Calculations on Ge2H6 adsorbed on methylated amorphous SiO2 (a model of SiOCH), with 2.8 Si-CH3 and 1.4 OH per nm² (1.45 nm² cell) with transition-state theory on optB88-vdW//r2SCAN+rVV10 (remark: not checked against measurements; one patch of a glass that a learned potential made; the slab may have a lower form) yield a Arrhenius activation energy of molecular desorption (250 °C) of 0.50 eV, a log10 of the rate constant of molecular desorption in s⁻¹ (150 °C) of 9.7, a log10 of the rate constant of molecular desorption in s⁻¹ (250 °C) of 10.9, a log10 of the rate constant of molecular desorption in s⁻¹ (350 °C) of 11.7 and a log10 of the rate constant of molecular desorption in s⁻¹ (450 °C) of 12.2.
With transition-state theory on optB88-vdW//r2SCAN+rVV10, we obtain for (cyclopentadienyl)tris(dimethylamido)hafnium adsorbed on a full inhibitor layer of benzenethiol (bound by PhSH → C6H5* + S* + ½ H2; 1.9 per nm²), less one molecule per cell, on bare Ru(0001) surface (simulation cell cross-section 1.57 nm²) (remark: not checked against measurements; with estimated vibrations) a Arrhenius activation energy of molecular desorption (250 °C) of 1.92 eV, a log10 of the rate constant of molecular desorption in s⁻¹ (150 °C) of 0.9, a log10 of the rate constant of molecular desorption in s⁻¹ (250 °C) of 5.3 and a log10 of the rate constant of molecular desorption in s⁻¹ (350 °C) of 8.3.
Calculations on MoOCl4 adsorbed on a full inhibitor layer of aniline (bound by aniline → C6H6N* + ½ H2; 4.5 per nm²) on pristine TiN(100) (simulation cell cross-section 1.78 nm²) with transition-state theory on optB88-vdW//r2SCAN+rVV10 (remark: not checked against measurements; its electronic state is in doubt; the adsorbed precursor is ionized, so this holds only at about one per cell; with estimated vibrations) yield a Arrhenius activation energy of molecular desorption (400 °C) of 1.23 eV, a log10 of the rate constant of molecular desorption in s⁻¹ (250 °C) of 4.7, a log10 of the rate constant of molecular desorption in s⁻¹ (400 °C) of 7.4 and a log10 of the rate constant of molecular desorption in s⁻¹ (550 °C) of 9.0.
Calculations on PCl3 adsorbed on amorphous Si3N4 with 4.3 NH2 and 4.3 NH per nm² (1.16 nm² cell) with transition-state theory on optB88-vdW//r2SCAN+rVV10 (remark: not checked against measurements; one patch of a glass that a learned potential made; the adsorbed molecule has a nearly broken bond; the slab has a lower form) yield a Arrhenius activation energy of molecular desorption (250 °C) of 0.89 eV, a log10 of the rate constant of molecular desorption in s⁻¹ (150 °C) of 6.2, a log10 of the rate constant of molecular desorption in s⁻¹ (250 °C) of 8.3, a log10 of the rate constant of molecular desorption in s⁻¹ (350 °C) of 9.6 and a log10 of the rate constant of molecular desorption in s⁻¹ (450 °C) of 10.6.
With transition-state theory on HSE06-D3(BJ)//r2SCAN+rVV10, we obtain for SiCl4 adsorbed on a-Al2O3 with a surface OH coverage of 7.2 per nm² (simulation cell cross-section 1.11 nm²) (remark: not checked against measurements; includes a surface proton's move; one patch of a glass that a learned potential made; the slab has a lower form) a Arrhenius activation energy of molecular desorption (250 °C) of 0.91 eV, a log10 of the rate constant of molecular desorption in s⁻¹ (150 °C) of 6.1, a log10 of the rate constant of molecular desorption in s⁻¹ (250 °C) of 8.2, a log10 of the rate constant of molecular desorption in s⁻¹ (350 °C) of 9.6 and a log10 of the rate constant of molecular desorption in s⁻¹ (450 °C) of 10.5.
With transition-state theory on optB88-vdW//r2SCAN+rVV10, we obtain for MoCl5 adsorbed on a full inhibitor layer of butanal (bound by butanal → C4H7O* + ½ H2; 5.9 per nm²) on bare Mo(110) surface (simulation cell cross-section 1.54 nm²) (remark: not checked against measurements; each molecule is taken to wait as the bound ion; it binds more strongly between the inhibitors; the adsorbed precursor is ionized, so this holds only at about one per cell; with estimated vibrations) a Arrhenius activation energy of molecular desorption (400 °C) of 1.42 eV, a log10 of the rate constant of molecular desorption in s⁻¹ (250 °C) of 3.1, a log10 of the rate constant of molecular desorption in s⁻¹ (400 °C) of 6.2 and a log10 of the rate constant of molecular desorption in s⁻¹ (550 °C) of 8.1.
With transition-state theory on optB88-vdW//r2SCAN+rVV10, we obtain for tetrakis(dimethylamido)titanium adsorbed on bare W(110) surface (simulation cell cross-section 1.13 nm²) (remark: not checked against measurements) a Arrhenius activation energy of molecular desorption (250 °C) of 3.20 eV, a log10 of the rate constant of molecular desorption in s⁻¹ (150 °C) of -14.2, a log10 of the rate constant of molecular desorption in s⁻¹ (250 °C) of -6.8, a log10 of the rate constant of molecular desorption in s⁻¹ (350 °C) of -1.9 and a log10 of the rate constant of molecular desorption in s⁻¹ (450 °C) of 1.6.
Calculations on 2,2,6,6-tetramethyl-3,5-heptanedione (enol) adsorbed on a-HfO2 with a surface OH coverage of 6.7 per nm² (simulation cell cross-section 2.39 nm²) with transition-state theory on rev-vdW-DF2//r2SCAN+rVV10 (remark: not checked against measurements; one patch of a glass that a learned potential made) yield a Arrhenius activation energy of molecular desorption (250 °C) of 1.28 eV, a log10 of the rate constant of molecular desorption in s⁻¹ (150 °C) of 3.7, a log10 of the rate constant of molecular desorption in s⁻¹ (250 °C) of 6.6, a log10 of the rate constant of molecular desorption in s⁻¹ (350 °C) of 8.6 and a log10 of the rate constant of molecular desorption in s⁻¹ (450 °C) of 10.0.
With transition-state theory on rev-vdW-DF2//r2SCAN+rVV10, we obtain for HfCl4 adsorbed on bare Cu(100) surface (simulation cell cross-section 1.01 nm²) (remark: this method missed its lab check on desorption) a Arrhenius activation energy of molecular desorption (250 °C) of 0.98 eV, a log10 of the rate constant of molecular desorption in s⁻¹ (150 °C) of 5.3, a log10 of the rate constant of molecular desorption in s⁻¹ (250 °C) of 7.6, a log10 of the rate constant of molecular desorption in s⁻¹ (350 °C) of 9.1 and a log10 of the rate constant of molecular desorption in s⁻¹ (450 °C) of 10.1.
With transition-state theory on HSE06-D3(BJ)//r2SCAN+rVV10, we obtain for MoO2Cl2 adsorbed on a full inhibitor layer of ethanol (bound by EtOH + OH* → C2H5O* + H2O; 4.7 per nm²) on amorphous Ta2O5 with 4.7 OH per nm² (1.27 nm² cell) (remark: not checked against measurements; one patch of a glass that a learned potential made; the slab has a lower form; with estimated vibrations) a Arrhenius activation energy of molecular desorption (400 °C) of 0.91 eV, a log10 of the rate constant of molecular desorption in s⁻¹ (250 °C) of 10.1 and a log10 of the rate constant of molecular desorption in s⁻¹ (400 °C) of 12.0.
With transition-state theory on r2SCAN+rVV10, we obtain for bis(dimethylamino)dimethylsilane adsorbed on amorphous TiO2 with 4.1 OH per nm² (1.46 nm² cell) (remark: not checked against measurements; one patch of a glass that a learned potential made) a Arrhenius activation energy of molecular desorption (250 °C) of 1.22 eV, a log10 of the prefactor of molecular desorption in s⁻¹ (250 °C) of 20.7, a log10 of the rate constant of molecular desorption in s⁻¹ (150 °C) of 6.1, a log10 of the rate constant of molecular desorption in s⁻¹ (250 °C) of 8.9, a log10 of the rate constant of molecular desorption in s⁻¹ (350 °C) of 10.8 and a log10 of the rate constant of molecular desorption in s⁻¹ (450 °C) of 12.1.